DFT results

PBEsol gives LaPtNiGa (space group R3m) an electron-phonon resistivity at 300 K of 23.0 μΩ cm.
PBEsol gives ordered In0.5Ga0.5S (space group C2, monoclinic) an ε_s of 23.0.